Re on W's site in free-standing monolayer WSe2 (2H) under 2% biaxial compression / HSE / thermodynamically stable charge state with the Fermi level at mid-gap: 1 e / upper limit of the stable charge-state range: 1 e / q_min (stable charge states): -1 e
Sn_Ga in free-standing monolayer GaSe / dielectric-dependent range-separated hybrid r2SCAN / thermodynamically stable charge state with the Fermi level at mid-gap: 1 e / upper limit of the stable charge-state range: 1 e / q_min (stable charge states): -1 e
bismuth adatom on a single layer of GaS in vacuum, with no substrate / rev-vdW-DF2 / thermodynamically stable charge state with the Fermi level at mid-gap: 0.00 e
S interstitial defect inside an unsupported 2H-MoS2 monolayer with 4% in-plane biaxial tensile strain / rev-vdW-DF2 / thermodynamically stable charge state with the Fermi level at mid-gap: 0.00 e
carbon atom replacing selenium in a free-standing 1T-ZrSe2 monolayer / rev-vdW-DF2 / thermodynamically stable charge state with the Fermi level at mid-gap: -1 e
oxygen adatom defect on an unsupported 2H-WS2 monolayer with 4% in-plane biaxial tensile strain / rev-vdW-DF2 / thermodynamically stable charge state with the Fermi level at mid-gap: 0.00 e
neighbouring Si_B + V_N pair in unsupported monolayer h-BN / dielectric-dependent range-separated hybrid r2SCAN (remark: a charge is only barely stable) / thermodynamically stable charge state with the Fermi level at mid-gap: 0.00 e / upper limit of the stable charge-state range: 2 e / q_min (stable charge states): -1 e
tin atom replacing selenium in a free-standing 1T-PtSe2 monolayer / r2SCAN+rVV10 / thermodynamically stable charge state with the Fermi level at mid-gap: 0.00 e
S on P's site in free-standing monolayer phosphorene / rev-vdW-DF2 / thermodynamically stable charge state with the Fermi level at mid-gap: 0.00 e
substitutional N2 on the Se site in a freestanding 2H-MoSe2 monolayer / HSE / thermodynamically stable charge state with the Fermi level at mid-gap: 0.00 e / upper limit of the stable charge-state range: 1 e / q_min (stable charge states): -1 e
sulfur atom replacing tin in a free-standing 1T-SnS2 monolayer / dielectric-dependent range-separated hybrid r2SCAN (remark: a further charge may be stable) / thermodynamically stable charge state with the Fermi level at mid-gap: 0.00 e / upper limit of the stable charge-state range: 2 e / q_min (stable charge states): -2 e
Mo-substitutional Fe in freestanding ML 2H-MoTe2 / r2SCAN+rVV10 / thermodynamically stable charge state with the Fermi level at mid-gap: 0.00 e
manganese atom replacing zirconium in a free-standing 1T-ZrS2 monolayer / rev-vdW-DF2 / thermodynamically stable charge state with the Fermi level at mid-gap: 0.00 e
substitutional Ti at an inner S site in a freestanding TiS3 monolayer / rev-vdW-DF2 / thermodynamically stable charge state with the Fermi level at mid-gap: 1 e
Zr_Cl in freestanding 1L ZrNCl (β phase) / dielectric-dependent range-separated hybrid r2SCAN (remark: a further charge may be stable) / thermodynamically stable charge state with the Fermi level at mid-gap: 2 e / upper limit of the stable charge-state range: 2 e / q_min (stable charge states): 0.00 e
Cl on an inner site of N in free-standing monolayer MoSi2N4 / r2SCAN+rVV10 / thermodynamically stable charge state with the Fermi level at mid-gap: 0.00 e
Pd adatom defect on a suspended 1T-HfS2 monolayer / r2SCAN+rVV10 / thermodynamically stable charge state with the Fermi level at mid-gap: 0.00 e
In on Bi's site in free-standing monolayer BiOCl / r2SCAN+rVV10 / thermodynamically stable charge state with the Fermi level at mid-gap: 0.00 e
Si vacancy in freestanding monolayer WSi2N4 / r2SCAN+rVV10 (remark: a further charge may be stable) / thermodynamically stable charge state with the Fermi level at mid-gap: -2 e
C at the S site of a free-standing 2H-phase Janus WSSe monolayer / HSE / thermodynamically stable charge state with the Fermi level at mid-gap: 0.00 e / upper limit of the stable charge-state range: 0.00 e / q_min (stable charge states): -1 e
selenium adatom on a single layer of InSe in vacuum, with no substrate / r2SCAN+rVV10 / thermodynamically stable charge state with the Fermi level at mid-gap: 0.00 e
N on S's site in free-standing monolayer 1T-PtS2 / rev-vdW-DF2 / thermodynamically stable charge state with the Fermi level at mid-gap: 0.00 e
S-for-Se substitution in suspended single-layer SnSe with puckered (phosphorene-like) structure / HSE / thermodynamically stable charge state with the Fermi level at mid-gap: 0.00 e / sole stable charge state: 0.00 e